{"formula": "CaF6RbRh", "sg": "F-43m", "xc": "WC", "mean electron mass [electron masses]": 1.79}